cleavage of the Ge–O bond by HF in water for the Ge(OH)3-OGe(OH)3 cluster model of GeO2, +1 explicit H₂O, etchant 1 mol/L, alternative associative pathway (not the lowest-barrier one found) by PBE0-D3(BJ)/SMD//B3LYP-D4 (remark: this method missed its lab check) => Gibbs free energy barrier at 25 °C (largest rise from the reactants or any preceding minimum) 43.1 kJ mol⁻¹
Si3H8* dissociation into SiH3SiH2* + SiH3* on the silicon-terminated (210) surface of HfSi (b < c < a setting) by harmonic transition-state theory on RPBE//rev-vdW-DF2 => reactive sticking coefficient at 300 °C (log10) -0.1
dicobalt hexacarbonyl tert-butylacetylene adsorbed on bare RuAl(110), adsorbed as the whole molecule, 1.00 per square nanometre by r2SCAN+rVV10 (remark: partly dissociated, with a bond stretched by over 18%; at best metastable, as a reacted form is lower in r2SCAN+rVV10) => largest Δr(Co–C) upon adsorption 1.631 angstrom, largest adsorption-induced change in Co-Co bond length 0.158 angstrom
clean Si(100)-p(2×2) with buckled dimers, band of the rock of CH3 bonded to Si (mixed with the antisymmetric Si-C stretch of CH3 bonded to Si; the 2nd highest in wavenumber of 3 such; one mode per cell) at the reacting site after the step SiMe3Cl → SiMe3* + Cl*, simulation cell of 1.2 nm² by rev-vdW-DF2 (remark: the product may have lower forms) => ω_harm 725 cm-1
amorphous In-Ga-Zn-O (In:Ga:Zn = 3:1:1), In atom (with a share of the trapped electrons; neighbours O at 2.14, 2.15, 2.16 and 2.25 Å; nearest metal Zn at 2.55 Å; 2.93 Å from the defect) at interstitial H (charge -1; as a hydroxyl; nearest metals Ga at 2.5 Å, In at 2.7 Å, Ga at 2.7 Å, In at 2.9 Å and Ga at 3.1 Å) by LAK on r2SCAN geometries (remark: such values missed their lab check, which had only other elements; a learned potential made the glass; it may ionize in a larger cell; metals trap two of the electrons, and in HSE06 such forms are almost never as stable as charge +1; includes a lasting rearrangement of the glass) => C_Q (e²qQ/h) of ¹¹⁵In -132 MHz, η (EFG) 0.15
diffusion of the pair of substitutional As and a vacancy on Si sites along the Σ5 (310)[001] symmetric tilt grain boundary in fluorite CoSi2 by RPBE (remark: not checked against measurements) => defect segregation energy with respect to bulk CoSi2 (negative = bound) -1.46 eV
bulk InSb (F-43m) in which 3.12% of the indium sites are occupied by silicon (impurity density 4.5×10²⁰ cm⁻³), ordered doping with neutral centers, lattice parameters constrained to undoped r2SCAN+rVV10 values, excluding spin-orbit coupling by HSE06 on r2SCAN geometries (remark: this method missed its lab check; the sampled k-points may miss some valleys) => blue shift of the absorption edge of the undoped host at the same electron concentration in jellium 1.028 eV, electron optical effective mass (undoped host, same electron concentration, jellium background) 0.176 mₑ, intraband plasma frequency of the pure host at equal electron doping with a homogeneous neutralizing background 1.88 eV
the reaction CH3CH(CH3)OH* → CH3CH(CH3)O* + H* on Ru(0001) precovered with 1.9 (Cp) per nm², 1.59 nm² cell by RPBE//rev-vdW-DF2 (remark: the reactant is unbound in this method, so this means little) => Ea from the adsorbed reactant 0.69 eV
the first intermediate in the aqueous cleavage of the Si-O bond of Si(OSiH3)F2-OSiH3 (a cluster model of SiO2) by water, 2 further explicit waters, in pure water, associative path; at this point: adduct by ωB97M-V/SMD//B3LYP-D4 => Wiberg bond index (WBI) for the Si-O bond to the departing group 0.70, IAO charge on the central Si atom 1.97 e, net atomic charge of the leaving O from IAO population analysis -1.03 e
*(CH3)2NNH2 → *CH3N(CH2)NH2 + *H on NH*-precovered Rh(111), 7.9 NH* nm⁻², A = 1.01 nm² by rev-vdW-DF2 (remark: this method missed its lab check on clean surfaces' barriers; the barrier may be too high, as the path starts above the reactants' lowest state) => Ea from the adsorbed reactant 1.33 eV, saddle-point energy with respect to the gaseous reactant 0.68 eV
β-Si3N4(0001) with 6.0 NH2 and 6.0 NH per nm², band of the symmetric N-H stretch of weakly hydrogen-bonded NH2 bonded to Si (2 modes per cell) at the reacting site after the step N-H* + Mo(NtBu)2(NMe2)2 → N-Mo(NtBu)2(NMe2)* + HNMe2, 1.5 nm² cell by DFT-PBEsol (remark: such values missed their lab check in r2SCAN+rVV10; the product may have lower forms) => intensity-weighted mean harmonic frequency 3377 cm-1
interstitial-type In defect near the boundary of non-crystalline HfO2 on non-crystalline InGaZn4O7, 2.7 Å into the amorphous HfO2 from interface 1, bonded to 5 O at charge +3, bonded to 2 Hf + 3 O at charge +1 by TASK (remark: one site in one model; not converged with the cell's size; the same calculation in HSE06 missed its lab check) => Hubbard U of the defect level, U_eff, with q = +2 as the middle charge state -1.78 eV
N2 interstitial in amorphous InGaZnO4 with a low mass density of 5.53 g cm⁻³ by HISS (remark: a learned potential made the glass; not checked against measurements; a lower hop is often missed; one hop doesn't show how mobile it is) => standard deviation σ over sites neighbouring voids of the smallest energy barrier for N2 to reach another site in one jump in the 0 charge state 1.19 eV
Ti60W15N25 in amorphous form, melt-quench model, fixed atomic positions by PBEsol + Kubo-Greenwood (remark: the same calculation in r2SCAN missed its lab check on glasses; a learned potential made the glass) => ρ(T → 0) 184 μΩ-cm
zinc-blende InP in F-43m, Na on In's site, charge -2, atom: P with 3 In at 2.50 Å and 1 Na at 2.62 Å, 2.6 Å from the defect by HSE06 ΔSCF on r2SCAN geometries (remark: such values missed their lab check, which had only other elements; one k-point can split like atoms by about 0.3 eV) => EB(P 2p) − EB(P 2p, perfect crystal) -1.21 eV
tetragonal MgF2 in No. 136, rutile-type structure, uniaxial tension along [001], other stresses relaxed by DFT-r2SCAN (remark: past the first instability in r2SCAN) => lateral strain in the [100] direction at 35% elongation -6.1 %, lateral strain in the [100] direction at 37.5% elongation -6.3 %, lateral strain in the [100] direction at 40% elongation -6.5 %
GaP (F-43m) with Cd on 6.25% of the Ga sites (1.5×10²¹ cm⁻³), periodic array of neutral dopants, at the undoped r2SCAN lattice, no spin-orbit coupling by TASK on r2SCAN geometries (remark: not checked against measurements) => energy of the lowest VBM-derived level in the doped crystal relative to the undoped VBM -0.863 eV, spectral weight w of the lowest-lying state split from the VB edge 7 %, doping shift ΔEv of the second-lowest-energy component of the split VB edge 0.204 eV, spectral weight of the second-lowest sublevel of the split valence band edge 90 %
amorphous HfO2 with 6.7 F per nm², surface F atom (bonded to Hf; 1.8 Å below the adsorbate-free surface's top heavy atom) beside intact adsorbed Mo(CO)6, coverage 0.84 per nm² by r2SCAN ΔSCF on r2SCAN+rVV10 geometries (remark: its lab check passed, but had no case like this; one small patch, and a learned potential made the glass; the surface is metastable, as it has a lower form) => binding energy Eb of the fluorine 1s level with respect to the vacuum level of the surface without adsorbates (calibrated to one measured line) 690.31 eV
elementary step HCHO* → CH2* + O* on EtCp-covered Mo(110) (2.3 EtCp nm⁻²), A = 1.75 nm² by RPBE//rev-vdW-DF2 => Ea from the adsorbed reactant 0.50 eV, transition-state energy relative to the separately adsorbed products 1.63 eV
non-crystalline HfO2 on top of a single WS2 monolayer, Hf atom (bonded to 5 O at 1.97 to 2.11 Å; 3.2 Å from the defect's centre; 2.1 Å into the amorphous HfO2 from the interface) at an O dangling bond (backed by one Hf) (charge +1; 2.5 Å into the amorphous HfO2 from the interface) in a stack by HSE06 ΔSCF on HSE06+D3(BJ) geometries (remark: atoms' shifts narrowly missed their lab check; one small model of the interface; atoms move off their sites; the frozen core made Hf's shifts 21% too large in test molecules) => Hf 4f binding energy shift relative to the average inside the defect-free amorphous HfO2 -0.12 eV
cubic Al3GaP4 in No. 215, Zn_Ga defect, chemically ordered alloy by DFT-r2SCAN => nearest-neighbour distance dNN of Zn (neighbour: P), charge -1 2.37 angstrom, Zn displacement from the ideal lattice site, charge state -1 0.00 angstrom
bixbyite In2O3, Sn_In–Mg_In complex, charge-state-specific ground-state geometry by DFT-HSE06 (remark: the supercell may bias an open shell's anisotropy; not checked against measurements) => formation energy relative to the unstrained crystal at -1.5% hydrostatic volume strain, charge +1, Fermi energy at the valence band edge -100 meV, formation energy relative to the unstrained crystal at +1.5% hydrostatic volume strain, charge +1, Fermi energy at the valence band edge 88 meV, ΔEf at -2% biaxial strain in the (001) plane, lowest-energy defect orientation, q = +1, EF = E_VBM -220 meV, ΔEf at +2% biaxial strain in the (001) plane, lowest-energy defect orientation, q = +1, EF = E_VBM 102 meV, strain-induced shift in formation energy for the lowest-energy defect orientation, uniaxial stress along [110], -1% strain, q = +1, EF = E_VBM -65 meV, strain-induced shift in formation energy for the lowest-energy defect orientation, uniaxial stress along [110], +1% strain, q = +1, EF = E_VBM -4 meV
HfZrO4 in Pc, Al on Hf's site next to Ti on Hf's site, polar orthorhombic phase, Hf and Zr in alternate (001) planes, charge -2, spin 1/2, about C1 symmetry, nucleus: Ti with 6 O at 1.98 to 2.19 Å, part of the defect and with the most spin by r2SCAN on HSE06 geometries => local spin population from Voronoi analysis 0.871 electrons
hexagonal GaN, Ta_i defect, μ_tot(q = +2) = 1 μB, μ_tot(q = +1) = 0 μB, q = +2 in a metastable atomic configuration by HISS (remark: the same atoms are lower as another defect; such barriers missed their lab check, and real ones can be far lower) => classical electron capture barrier at charge +2 from the configuration coordinate diagram 0.44 eV, Eb (Marcus), electron capture, q = +2 0.21 eV